DFT results

Crystal; Case; Theory; Distance from B to Si (the 4 nearest Si) [Å]; Stretching force constant between B and Si (the 4 nearest Si) [eV/Å²]
zinc-blende Ge0.5Si0.5; B(Ge), ordered approximant, net defect charge -1 e; PBEsol; 2.09; 6.2